Computed values

According to PBEsol on rescaled r2SCAN geometries, interstitial N in TiC (Fm-3m) (N takes a site of C and pushes that atom out, under 1 bar each of NH3 and H2, if no compound forms) (remark: not checked against measurements; the lowest interstitial has a host atom off its site, which may take a high barrier to reach; in the undisturbed crystal it would dissolve less, bind to vacancies much more strongly and perhaps move faster) has a log₁₀ solubility of N (N/host atomic ratio) at 100 °C of -19.4, a log₁₀ solubility of N (N/host atomic ratio) at 400 °C of -9.7 and a log₁₀ solubility of N (N/host atomic ratio) at 800 °C of -5.0.